B2GP-PLYP-D3(BJ)//ωB97X-D3(BJ) gives the gas-phase dissociation AsH(NEtMe)2 → As(NEtMe)2 + H (remark: not checked against measurements) a bond dissociation energy at 0 K of 2.79 eV.
r2SCAN-D4//ωB97X-D3(BJ) gives the gas-phase dissociation Zr(vinyl)(NMe2)3 → Zr(NMe2)3 + C2H3 (remark: not checked against measurements) a bond dissociation energy at 0 K of 3.31 eV.
PBE0-D3(BJ)//ωB97X-D3(BJ) gives the gas-phase dissociation NbCl4(NEtMe) → NbCl3(NEtMe) + Cl (remark: not checked against measurements) a bond dissociation energy at 0 K of 3.03 eV.
CCSD(T)//ωB97X-D3(BJ) gives the gas-phase dissociation Ge(NHMe)(NEtMe) → Ge(NHMe) + NEtMe (remark: not checked against measurements) a bond dissociation energy at 0 K of 3.12 eV.
ωB97M-V//ωB97X-D3(BJ) gives the gas-phase dissociation TeH(hmds) → Te(hmds) + H (hmds: bis(trimethylsilyl)amido) (remark: not checked against measurements) a bond dissociation energy at 0 K of 2.55 eV.
CCSD(T)//ωB97X-D3(BJ) predicts that the gas-phase dissociation PCl2(OSiMe3) → PCl2 + OSiMe3 (remark: not checked against measurements) has a bond dissociation energy at 0 K of 4.49 eV.
B2GP-PLYP-D3(BJ)//ωB97X-D3(BJ) gives the gas-phase dissociation CoEt(CO)4 → CoEt(CO)3 + CO (remark: not checked against measurements) a bond dissociation energy at 0 K of 1.14 eV.
ωB97M-V//ωB97X-D3(BJ) gives the gas-phase dissociation Sb(SiMe3)Cl2 → SbCl2 + SiMe3 (remark: not checked against measurements) a bond dissociation energy at 0 K of 2.61 eV.
ωB97M-V//ωB97X-D3(BJ) predicts that the gas-phase dissociation Pt(MeCp)Me2(NH2) → Pt(MeCp)Me2 + NH2 (remark: not checked against measurements) has a bond dissociation energy at 0 K of 2.08 eV.
ωB97M-V//ωB97X-D3(BJ) predicts that the gas-phase dissociation V(NtBu)F3 → VF3 + NtBu (remark: not checked against measurements) has a bond dissociation energy at 0 K of 3.36 eV.
ωB97M-V//ωB97X-D3(BJ) gives the gas-phase dissociation Ru(vtms)(CO)3 → Ru(vtms)(CO)2 + CO (vtms: vinyltrimethylsilane) (remark: not checked against measurements) a bond dissociation energy at 0 K of 1.39 eV.
CCSD(T)//ωB97X-D3(BJ) gives the dissociation of gaseous GeCl3(NSi2H6) into GeCl3 and NSi2H6 (remark: not checked against measurements) a bond dissociation energy at 0 K of 4.03 eV.
ωB97M-V//ωB97X-D3(BJ) predicts that the gas-phase dissociation MgCp2(OH2) → MgCp2 + H2O (remark: not checked against measurements) has a bond dissociation energy at 0 K of 0.25 eV.
CCSD(T)//ωB97X-D3(BJ) gives the gas-phase dissociation HfCl3(O2CH) → HfCl3 + O2CH (remark: not checked against measurements) a bond dissociation energy at 0 K of 5.79 eV.
B2GP-PLYP-D3(BJ)//ωB97X-D3(BJ) predicts that the gas-phase dissociation IrCp(NCMe) → Ir(NCMe) + Cp (NCMe: acetonitrile) (remark: not checked against measurements) has a bond dissociation energy at 0 K of 4.99 eV.
B2GP-PLYP-D3(BJ)//ωB97X-D3(BJ) gives the gas-phase dissociation Co(CO)2(NO)(PMe3) → Co(CO)(NO)(PMe3) + CO (remark: not checked against measurements) a bond dissociation energy at 0 K of 1.69 eV.